compound & space group & system & theory & density of states within about 0.2 eV of the Fermi level [states/eV per atom] \\
\hline
trigonal Cu$_{6}$CAs$_{2}$ & P$\bar{3}$1m, #162 & at p = 10 GPa & PBEsol & 0.165 \\